Simulation summary

HSEsol predicts that AsMgNa (space group P4/nmm) has a formation energy of -0.7 eV/atom.
r²SCAN+D4 predicts that BrLuO (space group P4/nmm) has a theoretical Eg (freestanding monolayer) of 5.08 eV.